First-principles data

Calculations on Ca substituting for Sc in LiSc2RuO6 in P21/c (1 in 8) with HSE06 (remark: not the ground state; doubtful) yield a computed largest E_g near the Fermi energy of 1.028 eV.

With r2SCAN, we obtain for ZnGeH6 in R-3 a density of states within about 0.4 eV of the Fermi energy of 0.091 states/eV per atom.

With r2SCAN, we obtain for the (100) face of strontium copper chromium arsenide (SrCuCrAs2) in I-4m2 (d_slab = 8.0 Å) a computed bandgap energy of 0.0 eV.

With HSE06, we obtain for the (001) face of lithium bismuth fluoride (LiBiF4) in I41/a (d_slab = 5.6 Å) a computed lowest direct bandgap of 5.865 eV.